DFT results

[HSE06 hybrid DFT] ZrSn2O6 (space group P-31m): theoretical E_g = 5.12 eV
[r2SCAN meta-GGA] Gd8GaAl7O24 (space group P-1), (021) surface plane: surface energy γ = 1.55 J/m²
[r2SCAN meta-GGA] BaY2Se4 (space group Pnma): net spin moment = 0.00 μB per atom
[r2SCAN+U] Sr11LaFe6Mo6O36 (space group P1): net spin moment = 0.38 μB per atom
[an optimally tuned hybrid (PBE-based)] Ag2ZnSiS4 (space group Pc): tuned short-range exact-exchange mixing parameter = 30.2 %, quadratic spread of the Wannier function used to tune the functional = 2.26 Å²
[r2SCAN meta-GGA] BiMoO4 (space group P21/c): E_f = -1.79 eV/atom
[DFT (PBEsol)] ThCuIn (space group F-43m): D_calc = 9.55 g cm⁻³, energy above the convex hull of competing phases = 11 meV atom⁻¹, Fermi-level density of states = 0.13 per eV per atom
[r2SCAN+rVV10] Y2Cu2Ag (space group P4/mbm): elastic shear modulus = 16 GPa, modulus of elasticity = 45 GPa